Crystal	Theory	Remark	Q = E_f + E_m along [-111] (E_f = 0 if no defect must form) [eV]	Q = E_f + E_m along [1-45] (E_f = 0 if no defect must form) [eV]	Activation energy difference relative to bulk diffusion, along the easiest direction [eV]	Effective boundary activation energy with segregation, Q_gb + E_seg, minus the bulk activation energy (lowest-Q direction) [eV]
Si diffusion along the Σ7 (321)[-111] symmetric tilt grain boundary in bcc W	DFT (PBEsol)	the same calculation in r2SCAN missed its lab check	0.87	4.54	-4.10	-5.32